r²SCAN run on InN4ScY2 [No. 99] finished: minimum optical phonon frequency ω_min at the Γ point (imaginary modes negative) = 96.15 1/cm
PBEsol run on InTe [No. 140], +3% biaxial strain parallel to (001), zero out-of-plane strain finished: minimum optical phonon frequency ω_min at the Γ point (imaginary modes negative) = -50.38 1/cm